Computed values

* Pt6Pd2B (platinum palladium boride) (No. 225), point defect Cu_Pt, site fraction 1/24: DFT-r2SCAN density of states within about 0.4 eV of the Fermi energy 1.128 states/eV per atom
* 9R-BaRuO3, point defect Na_Ba (site 2 of 2), site fraction 1/6: DFT-r2SCAN ΔE_sub 3.73 eV
* Zr2TaSe6 (zirconium tantalum selenide) (No. 12), 2D sheet, layer count 1: r²SCAN+D3(BJ) workfunction 5.06 eV
* CrNbCN (R3m), neutral N-on-C antisite, 28-atom cell, from the pure elements: DFT-PBEsol formation energy E_f -1.29 eV
* NiAlP (nickel aluminum phosphide) (No. 216), (110) surface, 3.8 Å thick layer: DFT-HSE06 density of states within about 0.2 eV of the Fermi energy 0.211 states/eV per atom
* VO2 (I4/m): DFT (LDA) density of states within about 0.4 eV of the Fermi energy 0.520 states/eV per atom, spin polarization around the Fermi energy 79.60 %, maximum local spin moment 0.976 Bohr magnetons
* In3GaSe2S2 (No. 6), 2D sheet, 2 monolayers: DFT (LDA) theoretical smallest direct gap 1.108 eV
* La2Au4Zn2AlGa (C222): DFT-PBEsol density of states within about 0.4 eV of the Fermi energy 0.609 states/eV per atom, maximum zone-centre vibrational frequency of the computational cell 266.1 1/cm, energy relative to the composition-weighted average of LaAu2ZnAl and LaAu2ZnGa in their I-4m2 forms -1.471 meV per atom
* In6Ga6As11P (No. 38): DFT-r2SCAN reciprocal of the direction-averaged inverse hole effective mass 0.112 m0, polycrystalline shear modulus in the Voigt-Reuss-Hill approximation 25.66 GPa, isotropic Young's modulus in the Voigt–Reuss–Hill (VRH) scheme 67.31 GPa, energy relative to the composition-weighted average of InGaP2 and InGaAs2 in their Cmmm forms 1.644 meV per atom, Hill-averaged Poisson ratio 0.312, empirically estimated Vickers hardness 3.874 GPa
* La2ScPdO6 (lanthanum scandium palladium oxide) (No. 12), point defect V_O^× (3-fold site), 30 atoms per supercell: r²SCAN+rVV10 (remark: doubtful: the average over energy may be far from the value at the Fermi level itself, and can even change the other way) density of states within about 0.4 eV of the Fermi energy 0.178 states/eV per atom
* intermetallic BaSrPtZn (No. 160), (11-20) surface, 8.9 Å thick layer: DFT (LDA) density of states within about 0.2 eV of the Fermi energy 0.535 states/eV per atom
* Ir2Ni4GaSi (P-4m2), Sb substituting for Si, 1 in 4: DFT-PBEsol length of lattice vector a 3.759 Å, c 6.866 Å, mean dopant–neighbour distance over the 12 closest atoms 2.623 Å, per-atom volume change ΔV/V0 2.054 %
* AgCuIn2Se4 (silver copper indium selenide) (No. 121), point defect S_Se, site fraction 1/16: DFT-r2SCAN length of lattice vector a 5.934 Å, c 11.81 Å, mean dopant–neighbour distance over the 4 closest atoms 2.463 Å, per-atom volume change ΔV/V0 -0.886 %
* GeSi11 (No. 157), point defect Ge_Si^× (site 2 of 5), 36 atoms per supercell: DFT (LDA) theoretical widest band gap in the vicinity of the Fermi level 0.398 eV, theoretical energy separation between the highest filled and lowest empty states 0.398 eV
* intermetallic Ta2Ru (No. 139), (001) surface, 9.7 Å thick layer: r²SCAN+SOC workfunction 4.26 eV
* Ti2GeN (No. 194): PET-MAD-S 1.6 (machine-learned potential) polycrystalline shear modulus in the Voigt-Reuss-Hill approximation 94.43 GPa, isotropic Young's modulus in the Voigt–Reuss–Hill (VRH) scheme 237.6 GPa, elastic stiffness constant C11 257.7 GPa, elastic stiffness constant C12 100.8 GPa, elastic stiffness constant C13 119.2 GPa, elastic stiffness constant C33 281.7 GPa
* CuNi3Sn2Sb (copper nickel tin antimonide) (No. 8), point defect V_Cu^×, 35-atom supercell, referenced to the pure elements: PET-OMat-S (machine-learned potential) formation energy E_f 0.50 eV
* Zr2S3 (zirconium sulfide) (No. 12): DFT-PBEsol cell volume per atom 19.6 Å³/atom
* Ti5AlPb2 (I4/mcm): EV93 density of states within about 0.4 eV of the Fermi energy 1.113 states/eV per atom
* In4SbTe3 (No. 139), point defect Se_Te (site 2 of 2), site fraction 1/12: DFT-r2SCAN density of states within about 0.4 eV of the Fermi energy 0.332 states/eV per atom
* Tl2TeCl2Br4 (No. 12): mTASK electron effective mass m* 0.90 m0
* LaRh6Ge3As (P-6m2), Pb substituting for Ge, 1 in 9: DFT-PBEsol density of states within about 0.4 eV of the Fermi energy 0.406 states/eV per atom
* HgGa4Sb4Te (R3m): SevenNet-l3i5 (machine-learned potential) B0 26 GPa
* Ti4VC2N3 (No. 160), point defect As_N (site 3 of 3), site fraction 1/12: SOGGA11 (remark: doubtful: it includes the strain energy of another functional's geometry) ΔE_sub 4.00 eV